First-principles data

When the Co_Ga defect in 3C-gallium phosphide (most stable configuration of each charge state) is calculated with DFT (r2SCAN) (remark: not checked against measurements), the elastic dipole P at charge -1, Fermi level at the valence band maximum, with Pij = P δij (positive for expansion of the host) is -2.9 eV.

We ran DFT (r2SCAN) on the O_P defect in zinc blende indium phosphide in F-43m (most stable configuration of each charge state) and found that its elastic dipole P at charge +1, Fermi level at the valence band maximum, with Pij = P δij (positive for expansion of the host) is -8.4 eV.

When the V_Ga defect in cubic gallium arsenide (most stable configuration of each charge state) is calculated with hybrid DFT (HSE06), the elastic dipole P at charge -3, Fermi level at the valence band maximum, with Pij = P δij (positive for expansion of the host) is -6.1 eV.

When the Zr_Ti defect in B1 titanium carbide is calculated with DFT (r2SCAN) (remark: not checked against measurements), the elastic dipole P, with Pij = P δij (positive for expansion of the host) is 10.5 eV.

We ran DD-r²SCAN on interstitial Y in diamond cubic Si in Fd-3m (in its lowest form at each charge) (remark: the spin is unsure) and found that its diagonal component of the isotropic elastic dipole tensor, P11 = P22 = P33 (charge state 0, positive for lattice expansion) is 12.9 eV.

We ran DFT (PBEsol) on Ni on Rh's site in Rh in Fm-3m (remark: this method missed its lab check) and found that its elastic dipole P, with Pij = P δij (positive for expansion of the host) is -4.7 eV.

We ran RPBE on the Sn_Zr defect in rock salt zirconium nitride (remark: not checked against measurements) and found that its elastic dipole P, with Pij = P δij (positive for expansion of the host) is 8.0 eV.

When the Li_i defect in cubic diamond (carbon) (in the lowest-lying minimum on its diffusion path) is calculated with hybrid DFT (HSE06) (remark: the same calculation in r2SCAN missed its lab check), the elastic dipole P at charge +1, Fermi level at the valence band maximum, with Pij = P δij (positive for expansion of the host) is 15.5 eV.

When W on Ta's site in θ-TaN in P-6m2 is calculated with DFT (r2SCAN) (remark: a doubtful electronic state; not checked against measurements), the elastic dipole P, with Pij = P δij (positive for expansion of the host) is -3.6 eV.

We ran RPBE on Ru-site vanadium in B2 ruthenium aluminide (remark: not checked against measurements) and found that its elastic dipole P, with Pij = P δij (positive for expansion of the host) is 2.8 eV.

When Hf on Ag's site in Ag in Fm-3m is calculated with DFT (r2SCAN) (remark: the same calculation in PBEsol missed its lab check), the elastic dipole P, with Pij = P δij (positive for expansion of the host) is 2.0 eV.

We ran DD-r²SCAN on the Zn_i defect in zinc blende Si0.5Ge0.5 in F-43m (atomically ordered alloy, global-minimum geometry for each charge state q) (remark: not checked against measurements) and found that its elastic dipole P at charge +1, Fermi level at the valence band maximum, with Pij = P δij (positive for expansion of the host) is 7.2 eV.

We ran RPBE on the Mn_W defect in tungsten in Im-3m (remark: a doubtful electronic state; the same calculation in PBEsol missed its lab check) and found that its elastic dipole P, with Pij = P δij (positive for expansion of the host) is -5.3 eV.

When the Cr_Pt defect in fcc platinum is calculated with RPBE (remark: the same calculation in PBEsol missed its lab check), the elastic dipole P, with Pij = P δij (positive for expansion of the host) is -3.3 eV.

When the Mg_i defect in cubic boron nitride (in the lowest-lying minimum on its diffusion path) is calculated with hybrid DFT (HSE06) (remark: not checked against measurements), the elastic dipole P at charge +2, Fermi level at the valence band maximum, with Pij = P δij (positive for expansion of the host) is 34.2 eV.

When the Li_Ni defect in B2 nickel monoaluminide in Pm-3m is calculated with DFT (r2SCAN) (remark: not checked against measurements), the elastic dipole P, with Pij = P δij (positive for expansion of the host) is 2.8 eV.